DFT results

At the N12 level, Sb8SeS5Te6 (space group Cm, no. 8) (remark: doubtful: it includes the strain energy of another functional's geometry) shows a formation energy of -0.09 eV/atom.